DFT results

According to PBEsol, P$_{4}$Se$_{3}$O$_{4}$ (space group Amm2) has a volume of 19 Å³/atom.